Formula; Space group; Theory; Lowest ω_opt(Γ) (< 0 if imaginary) [cm-1]; Electron-phonon coupling constant λ; Electron mean free path at 300 K [nm]
ZnMgSi; #216; r2SCAN; 250.1; 0.203; 17.95